DFT results

Compound	Space group	System	Functional	Remark	Fermi-contact hyperfine coupling a for silicon-29 [MHz]	Axial spin-dipolar term b of the ²⁹Si A-tensor (A∥ = a_iso + 2b) [MHz]
alpha-quartz SiO2	-	substitutional Cr impurity at the Si site (CrSi), charge +1, spin 1/2, about C2 symmetry, nucleus: Si with 4 O at 1.59 to 1.67 Å, 3.17 Å from the atom with the most spin, mean of 2 alike	DD-PBE0 on HSE06 geometries	the isotropic part lacks core polarization	-3.02	-0.68
Si2N2O	Cmc21	P on Si's site next to interstitial H, charge +1, spin 1/2, about C1 symmetry, nucleus: Si with 1 O at 1.62 Å and 3 N at 1.72 to 1.74 Å, 2.82 Å from the atom with the most spin	r2SCAN on HSE06 geometries	this charge is never the stable one; the isotropic part lacks core polarization	-1.82	-0.58
zincblende Si0.5Ge0.5	-	H–B defect pair (H(i)–B(Ge)), an ordered alloy, charge -1, spin 1/2, about C3v symmetry, nucleus: Si with 1 B at 2.05 Å and 3 Ge at 2.40 to 2.44 Å, 4.05 Å from the atom with the most spin, mean of 3 alike	PBEsol on HSE06 geometries	this charge is never the stable one; probably depends on the cell's size; the isotropic part lacks core polarization	3.93	-0.42
Si	-	Mg on a lattice site (MgSi), charge -1, spin 1/2, about C3v symmetry, nucleus: Si with 3 Si at 2.32 to 2.33 Å and 1 Mg at 2.66 Å, with the most spin	r2SCAN on HSE06 geometries	the isotropic part lacks core polarization	-103	-45.0
β-Si3N4	P63/m, hexagonal	Ti interstitial defect (Ti(i)), charge +1, spin 3/2, about S6 symmetry, nucleus: Si with 4 N at 1.72 to 1.76 Å, 3.47 Å from the atom with the most spin, mean of 6 alike	r2SCAN on HSE06 geometries	the isotropic part lacks core polarization	-7.03	-0.34
4H-SiC	P63mc, hexagonal	substitutional F impurity at the C site (FC), 4H polytype, charge +2, spin 1/2, on the quasi-cubic site of C, about Cs symmetry, nucleus: Si with 3 C at 1.82 to 1.85 Å and 1 F at 1.87 Å, 3.52 Å from the atom with the most spin	r2SCAN on HSE06 geometries	this charge is never the stable one; the isotropic part lacks core polarization	-21.8	-5.52